formula  system  theory  remark  transition-state energy relative to the gas-phase molecule and pristine glass [eV]
ZrSiO4 in the amorphous state  reaction Si-O + H2O → Si-OH + H-O of one molecule with one Si-O bond, one representative bond, r = 1.58 Å, attacked atom Si (neighbors O ×4), leaving atom O (neighbors Si ×1, Zr ×1, bond angle 140°)  PBE0-D3(BJ) on r2SCAN+rVV10 geometries  barely checked against measurements; a learned potential made the glass; other bonds change too; probably about 0.2 eV too low, to judge by coupled cluster on molecules; the search is unsure in glasses with a metal; the attacked bond doesn't fully break  1.17